Relaxed structures from a DFT study of the aqueous cleavage of the Ga-As bond of Ga(OH)2(H2O)-AsH2 (a cluster model of GaAs) by HF; 3 further explicit waters

They can include metastable forms and fragments. Learned potentials proposed many of the starting structures.

An intermediate (1 As, 1 F, 1 Ga, 13 H and 6 O atoms, singlet), relaxed in B3LYP-D4 in a continuum of water:
22
pbc="F F F"
O -0.693 -1.302 -0.789
Ga -1.205 0.213 0.156
O -0.108 1.143 1.327
O -0.689 1.468 -1.357
As -2.151 -1.404 2.274
F -2.958 0.74 0
O 1.736 -1.419 -1.924
O 2.405 1.874 0.73
O 1.842 1.318 -1.891
H -0.892 -2.119 -0.309
H -0.162 0.794 2.229
H -1.195 1.319 -2.172
H 0.298 1.435 -1.617
H -3.196 -2.451 1.957
H -1.221 -2.29 3.073
H 0.824 -1.423 -1.52
H 1.629 -1.818 -2.8
H -2.866 -0.761 3.441
H 1.491 1.582 1
H 3.007 1.242 1.149
H 2.183 1.524 -0.985
H 1.922 0.335 -1.972

The products' complex (1 As, 1 F, 1 Ga, 13 H and 6 O atoms, singlet), relaxed in B3LYP-D4 in a continuum of water:
22
pbc="F F F"
O 2.704 -1.438 -0.399
Ga -0.247 0.524 1.215
O -0.704 2.311 1.272
O 1.354 0.797 -0.038
As -0.507 1.733 -2.718
F 0.895 -0.165 2.478
O -1.874 0.258 2.627
O 0.452 -2.924 -0.223
O -1.041 -0.733 0.1
H -1.874 -0.604 3.076
H -0.102 2.836 0.726
H 1.051 1.088 -0.925
H -0.157 -2.138 -0.121
H -0.507 2.756 -3.846
H -1.115 0.629 -3.571
H 3.276 -1.638 0.358
H -1.873 0.919 3.339
H 1.905 -0.035 -0.181
H -1.848 2.186 -2.159
H 1.946 -2.078 -0.334
H -1.94 -0.95 0.387
H 0.203 -3.335 -1.064
